DFT results

IrCuAl₂ (Cmme, orthorhombic), neutral point defect V_Al (12-fold site), 32-atom cell by DFT-r2SCAN => mean outward relaxation of the nearest neighbours around the defect -0.048 Å, largest host-atom relaxation distance 0.263 Å
Sb₂SSeI₂ (Pmn2₁, orthorhombic), neutral point defect V_Sb (5-fold site), 24-atom cell by PBE+D3(BJ) => mean outward relaxation of the nearest neighbours around the defect -0.558 Å, largest host-atom relaxation distance 2.200 Å
GeSi3 (P1), neutral Ge vacancy (site 2 of 3), 24-atom cell by DFT-PBEsol (remark: doubtful: the cell, or its vacuum, may be too small for this result) => mean outward relaxation of the nearest neighbours around the defect 0.153 Å, largest host-atom relaxation distance 0.791 Å
InAs (P3m1), neutral As vacancy, under +2% of biaxial strain in the (0001) plane, 36-atom cell by DFT-PBEsol => mean outward relaxation of the nearest neighbours around the defect -0.182 Å, largest host-atom relaxation distance 0.712 Å
In₃Ga₂Al₃N₈ (P3m1, trigonal), neutral point defect Al_In (site 1 of 3), 48-atom cell by DFT-PBE => mean outward relaxation of the nearest neighbours around the defect -0.218 Å, largest host-atom relaxation distance 0.251 Å
Al₃In₂As₃Sb₂ (Cm, monoclinic), neutral point defect V_In (next to 4 As), 30-atom cell by DFT-PBEsol => mean outward relaxation of the nearest neighbours around the defect -0.335 Å, largest host-atom relaxation distance 0.425 Å
HfZrSi₂O₈ (I4̄m2, tetragonal), neutral point defect V_Si (site 2 of 2), 36-atom cell by DFT-PBE => mean outward relaxation of the nearest neighbours around the defect 0.071 Å, largest host-atom relaxation distance 0.097 Å
TiNbCN (R3m, rhombohedral), neutral point defect V_Nb, 28-atom cell by DFT-r2SCAN => mean outward relaxation of the nearest neighbours around the defect 0.048 Å, largest host-atom relaxation distance 0.145 Å